First-principles data

formula & space group & method & result \\
\hline
NbSBr & Imm2 & r²SCAN+rVV10 & magnetic moment per atom 0.00 μ_B/atom \\
LaOS & Cmce & HSE06 & computed minimum direct energy gap 3.07 eV; D$_{calc}$ 5.33 g/cm³; energy relative to competing phases 3 meV per atom \\